Simulation summary

[r2SCAN] Fe2Co3Ga (P-3m1) (remark: doubtful: it includes the strain energy of another functional's geometry): E_form = -0.3 eV atom⁻¹
[optPBE-vdW] La2Nb2C3 (C2/m): E_form = -0.4 eV atom⁻¹
[revTPSS] Cs2PdTeO6 (P-3m1): volume = 20 A^3/atom
[PBEsol] IrNiCu3Al5 (P4mm): E_form = -0.4 eV atom⁻¹
[PBEsol] SrMgAg2Ga2 (P-3m1): E_form = -0.3 eV atom⁻¹
[PBEsol] Ta3NbO6 (P-1), -1.2% uniaxial strain along [100]: volume = 13 A^3/atom
[WC] H8N2ClF (F-43m), at 7.5 GPa: volume = 7 A^3/atom
[HSE06+D3(BJ)] ZrVI6 (P-31m) (remark: doubtful: it includes the strain energy of another functional's geometry): E_form = -1.4 eV atom⁻¹
[HSE06] Mg3ZnGe8O20 (Pm): calculated minimum vertical band gap = 4.483 eV, median ħω of optical transitions = 12.40 eV
[MS2] Ge4RuP4 (P1), -2.25% uniaxial strain along [100] (remark: doubtful: the k-points may have missed a band edge, or a crossing of bands): direction-averaged hole mass m_h (harmonic mean) = 0.379 mₑ
[sX-LDA] C16H30Si2 (P-1), 1.5 GPa (remark: doubtful): direction-averaged hole mass m_h (harmonic mean) = 2.854 mₑ
[PBEsol0] Mg3Cd2BeSe6 (P3m1): calculated band gap = 2.9 eV